HSE run on CeZrSbO6 (space group P312) (remark: doubtful: it includes the strain energy of another functional's geometry) finished: formation energy = -2.90 eV per atom